Simulation summary

Tl2Rh2SnS6 (P-31m), 119Sn Mössbauer spectrum by DFT (r2SCAN) → isomer shift against CaSnO3 or SnO2 (Sn) 1.56 mm/s, quadrupole splitting (Sn) -0.65 mm/s, field gradient Vzz (Sn) 7.88 ×10²¹ V/m², field gradient's asymmetry (Sn) 0.00
La₅Sn₃N (P6₃/mcm, hexagonal), 119Sn Mössbauer effect by DFT (r2SCAN) → isomer shift against CaSnO3 or SnO2 (Sn) 1.93 mm/s, quadrupole splitting (Sn) -0.87 mm/s, field gradient Vzz (Sn) 10.2 ×10²¹ V/m², field gradient's asymmetry (Sn) 0.33